4H-SiC, (Sc(Si)–Mg(Si)) defect complex, 4H polytype, charge -1, spin 1, on the hexagonal site of Si and the quasi-cubic site of Si, about C1 symmetry, nucleus: C with 2 Si at 1.80 to 1.81 Å, 1 Mg at 2.09 Å and 1 Sc at 2.10 Å, with the most spin by r2SCAN on HSE06 geometries (remark: the ground state is unsure) → local spin population from Voronoi analysis 0.577 electrons
hexagonal GaN, (P(N)–Mn(Ga)) defect complex, charge +2, spin 1, about C3v symmetry, nucleus: P with 1 Mn at 2.16 Å and 3 Ga at 2.27 Å, part of the defect, 2.16 Å from the atom with the most spin by r2SCAN on HSE06 geometries → local spin population from Voronoi analysis -0.053 electrons
monoclinic HfO₂ [P2₁/c, monoclinic], (Fᵢ–Ba(Hf)) defect complex, charge 0, spin 1/2, about C1 symmetry, nucleus: Hf with 7 O at 2.05 to 2.19 Å, 2.08 Å from the atom with the most spin by PBEsol on HSE06 geometries (remark: a lower, rearranged state exists) → local spin population from Voronoi analysis -0.012 electrons
zincblende GaAs [F-43m, cubic], (V(As)–Ga(As)) defect complex, charge 0, spin 1/2, about C1 symmetry, nucleus: Ga with 1 Ga at 2.41 Å and 3 As at 2.45 to 2.50 Å, 2.41 Å from the atom with the most spin by PBEsol on HSE06 geometries → local spin population from Voronoi analysis 0.018 electrons
θ-Al₂O₃, (Si(Al)–Ga(Al)) defect complex, charge 0, spin 1/2, on the Al site with 4 O at a mean 1.77 Å and the Al site with 4 O at a mean 1.77 Å, about C1 symmetry, nucleus: Si with 4 O at 1.66 to 1.72 Å, part of the defect and with the most spin by PBEsol on HSE06 geometries (remark: this charge is never the stable one) → local spin population from Voronoi analysis 0.221 electrons
sinoite (Si₂N₂O), (P(Si)–P(Si)) defect complex, charge -1, spin 1/2, about C1 symmetry, nucleus: P with 3 N at 1.53 to 1.69 Å and 1 O at 1.59 Å, part of the defect, 4.84 Å from the atom with the most spin by PBEsol on HSE06 geometries (remark: this charge is never the stable one) → local spin population from Voronoi analysis 0.000 electrons
HfZrO₄ [Pc, monoclinic], (F(O)–Al(Hf)) defect complex, polar orthorhombic phase, Hf and Zr in alternate (001) planes, charge -1, spin 1/2, on the O site with 2 Hf and 1 Zr at a mean 2.11 Å, about C1 symmetry, nucleus: Zr with 6 O at 2.05 to 2.25 Å and 1 F at 2.56 Å, with the most spin by PBEsol on HSE06 geometries → local spin population from Voronoi analysis 0.362 electrons
monoclinic ZrO₂, (F(O)–Cl(O)) defect complex, charge +1, spin 1/2, on the O site with 3 Zr at a mean 2.09 Å and the O site with 3 Zr at a mean 2.09 Å, about C1 symmetry, nucleus: Zr with 7 O at 2.05 to 2.26 Å, 3.23 Å from the atom with the most spin by DD-PBE0 on HSE06 geometries → local spin population from Voronoi analysis 0.048 electrons
diamond cubic Si [Fd-3m], Au on Si's site next to interstitial Na, charge -1, spin 1/2, about C1 symmetry, nucleus: Si with 4 Si at 2.35 to 2.36 Å, 5.89 Å from the atom with the most spin by PBEsol on HSE06 geometries → local spin population from Voronoi analysis 0.034 electrons
hexagonal La₂O₃ [P-3m1, trigonal], point defect Zr(La), charge 0, spin 1/2, about Cs symmetry, nucleus: La with 7 O at 2.37 to 2.95 Å, 3.57 Å from the atom with the most spin, mean of 2 alike by r2SCAN on HSE06 geometries (remark: this charge is never the stable one) → local spin population from Voronoi analysis 0.069 electrons
zincblende SiGe, point defect Co(Si), an ordered alloy, charge 0, spin 1/2, about C3v symmetry, nucleus: Si with 4 Ge at 2.39 to 2.41 Å, 3.97 Å from the atom with the most spin, mean of 3 alike by HSE (remark: may be spin-contaminated) → local spin population from Voronoi analysis 0.008 electrons, site-projected net spin of s character (PAW sphere) 0.002 electrons, atomic p spin population ρp (PAW sphere) 0.004 electrons, integrated d spin density inside the atomic PAW sphere -0.001 electrons